DFT results

Am1 O6 Ra5 (#12) by r²SCAN => net magnetic moment μ 0.0 μB/atom
Cl2 K5 O4 Tc1 (#38) by r²SCAN => net magnetic moment μ 0.0 μB/atom
Ga1 Ni8 Zr3 (#160) by r²SCAN => net magnetic moment μ 0.0 μB/atom
Ba3Au (P4/mmm) by r²SCAN => net magnetic moment μ 0.0 μB/atom
Cs1 F6 Fe3 O6 Se2 (#164) by r2SCAN+U => net magnetic moment μ 0.3 μB/atom
LiMn3S4F2 (P-3m1) by r2SCAN+rVV10 => net magnetic moment μ 1.2 μB/atom
Co1 La6 Sn2 (#225) by r²SCAN => net magnetic moment μ 0.0 μB/atom
Cu1 Ga2 Mn1 Pd4 (#123) by r²SCAN => net magnetic moment μ 0.0 μB/atom
Ni8In2Bi (P4/mmm) by r²SCAN => net magnetic moment μ 0.0 μB/atom
Ti3TaFe2 (P4/mmm) by r²SCAN => net magnetic moment μ 0.0 μB/atom
Ag5 Cl8 Mn1 (#82) by r2SCAN+U+rVV10 => net magnetic moment μ 0.3 μB/atom
Cu1 Ir1 Mn1 S4 (#74) by r²SCAN => net magnetic moment μ 0.4 μB/atom
Ac1 Mn1 Se3 Tl1 (#11) by r2SCAN+rVV10 => net magnetic moment μ 0.0 μB/atom
Gd5O4(SeO3)2Br3 (C2/m) by r²SCAN => net magnetic moment μ 0.0 μB/atom
Mo1 Ta2 Ti6 (#147) by r²SCAN => net magnetic moment μ 0.0 μB/atom
Co1 Ir1 O8 Rh2 (#10) by r2SCAN+U => net magnetic moment μ 0.0 μB/atom
Ba4 Nb3 O12 Sr1 (#229) by r²SCAN => net magnetic moment μ 0.0 μB/atom
Ca2 Co1 N2 Ni1 (#47) by r²SCAN => net magnetic moment μ 0.0 μB/atom
Ag1 F6 Mg1 Ni1 (#15) by r2SCAN+U => net magnetic moment μ 0.1 μB/atom
C8H7CoNO5 (#2) by r2SCAN+rVV10 => net magnetic moment μ 0.0 μB/atom
C3 Cr4 Nb2 Zn3 (#15) by r²SCAN => net magnetic moment μ 0.0 μB/atom
Ir1 Mn1 Si1 (#189) by r²SCAN => net magnetic moment μ 1.3 μB/atom
Fe10 Nb1 Y1 (#47) by r²SCAN => net magnetic moment μ 1.9 μB/atom
Gd3 La13 O24 (#1) by r²SCAN => net magnetic moment μ 0.2 μB/atom